Simulation summary

[HISS] Ag2TlAsS4 in I222, (010) surface, 16.9 Å film (remark: doubtful: the cells may differ in a second way, such as a distortion that only some of them made, so their differences needn't come from the stated change): calculated smallest direct gap = 2.561 eV
[rMGGAC] AgIBr2 in C2/m, (100) surface, 3.7 Å film: calculated smallest direct gap = 1.591 eV
[AM05] Rb2PdH2 in I4/mmm, (001) surface, 12.7 Å film: calculated smallest direct gap = 1.344 eV
[HSEsol] ordered Ga0.2Al0.8N in I-4, no. 82: calculated smallest direct gap = 4.872 eV